Calculations on an O atom (bonded to 3 Ga; 3.65 Å from the defect) at interstitial H (charge +1; as a hydroxyl; nearest metals Ga at 2.4 Å, Ga at 2.6 Å, In at 2.7 Å, In at 2.8 Å and In at 2.8 Å) in amorphous InGaZnO4 with LAK on r²SCAN geometries (remark: such values missed their lab check; a learned potential made the glass) yield a quadrupole coupling C_Q of ¹⁷O of 4.25 MHz.